Computed values

| Crystal | System | Functional | Remark | Result |
|---|---|---|---|---|
| otherwise H-passivated Ge(001)-2×1 surface | reaction Si(SiH3)4(g) → Si(SiH3)3* + SiH3* (dissociative adsorption) at the two atoms of one dimer (bare Ge and bare Ge), A = 2.56 nm² per surface cell | rev-vdW-DF2//r2SCAN+rVV10 | r2SCAN+rVV10 missed its lab check on barriers; a lower path may exist | activation barrier from the adsorbed state 0.91 eV; E_TS relative to separated reactants 0.32 eV; reverse reaction barrier 2.20 eV; overall energy barrier (largest rise from any state to a later one) 0.91 eV |
| Cl-terminated α-cristobalite SiO2(101) (4.9 Cl nm⁻²) | etch step (*O)SiCl3 + HF(g) → *OH + SiCl3F(g) (HF breaking the last Si-O back bond; once the site has reacted with 2 HCl), simulation cell of 1.63 nm² | HSE06-D3(BJ)//r2SCAN+rVV10 | r2SCAN+rVV10 missed its lab check on barriers | energy barrier from the adsorbed reactants to the transition state 0.88 eV; TS energy relative to isolated reactants 0.65 eV; reverse barrier height measured from the adsorbed product state 0.99 eV; largest forward energy span between any two states of the reaction profile, including desorption 0.88 eV |
| Si(100) 2×1 with both atoms of every dimer bearing one Br | etch step (*Si)2SiBr2 → the surface without it + SiBr2(g) (SiBr2 leaving; once the site has reacted with 1 Br2), surface area of 1.18 nm² per cell | HSE06-D3(BJ)//r2SCAN+rVV10 | r2SCAN+rVV10 missed its lab check on barriers; includes the strain of a crowded layer; one ligand starts as a bridge to another atom; other bonds change too | E_a 1.12 eV; E_a,rev (from the adsorbed products) 0.51 eV; effective activation energy E_a,eff (largest uphill climb from any state to a later one, desorption included) 1.16 eV |
| otherwise adsorbate-free InAs(110) surface | reaction In(CH3)2* → InCH3* + CH3* (decomposition of an adsorbed fragment; the group's CH3 moves to a surface In atom that is three or more bonds from its site, and its In atom bonds to a surface In atom that is bonded to its site) at two bonded surface atoms (In-CH3 and As-In(CH3)2), A = 1.57 nm² per surface cell | HSE06-D3(BJ)//r2SCAN+rVV10 | r2SCAN+rVV10 missed its lab check on barriers | E_a 0.69 eV; reverse reaction barrier 0.28 eV |
| β-Si3N4(0001) with 6.0 Si-H and 6.0 NH per nm² | etch step (*N)2(*NH)SiH + HF(g) → (*N)2(*NH)SiF + H2(g) (HF replacing H), 1.50 nm² cell | HSE06-D3(BJ)//r2SCAN+rVV10 with a CCSD(T) cluster correction | r2SCAN+rVV10 missed its lab check on barriers | energy barrier from the adsorbed reactants to the transition state 1.85 eV; TS energy relative to isolated reactants 1.42 eV; reverse barrier height measured from the adsorbed product state 3.02 eV |
| 3C-SiC(001)-2x1, H-covered except at the site | reaction CH3Cl(g) → CH3* + Cl* (dissociative adsorption) at the two atoms of one dimer (bare Si and bare Si), A = 1.52 nm² per surface cell | RPBE//r2SCAN+rVV10 | r2SCAN+rVV10 missed its lab check on barriers | activation barrier from the adsorbed state 0.46 eV; E_TS relative to separated reactants 0.39 eV; reverse reaction barrier 3.87 eV |
| hydroxylated α-Al2O3(0001) (15.3 bridging OH nm⁻²) | reaction O-H* + O-Si(OH)3* → (O)2Si(OH)2* + H2O (condensation; following O-H* + SiCl4 → O-SiCl3* + HCl and then O-SiCl3* + H2O → O-SiCl2(OH)* + HCl and then O-SiCl2(OH)* + H2O → O-SiCl(OH)2* + HCl and then O-SiCl(OH)2* + H2O → O-Si(OH)3* + HCl; the grafted Si is bonded to one O of the surface), in-plane supercell area of 1.37 nm² | rev-vdW-DF2//r2SCAN+rVV10 | not checked against measurements | E_a 1.22 eV; E_a,rev (from adsorbed products) 0.57 eV; maximum rise in energy from any state to a later one on the full reaction and desorption profile 1.25 eV |
| clean (111) surface of Rh | reaction Pt(MeCp)Me3 → Pt(MeCp)Me2* + Me* (dissociative adsorption), A = 0.99 nm² per surface cell | r2SCAN+rVV10 | this method missed its lab check on barriers; a barrierless path may exist; a lower path may exist; r2SCAN+rVV10's magnetism here may be an artefact | activation barrier from the adsorbed state 0.62 eV; E_TS relative to separated reactants -0.62 eV; reverse reaction barrier 0.25 eV; overall energy barrier (largest rise from any state to a later one) 0.62 eV |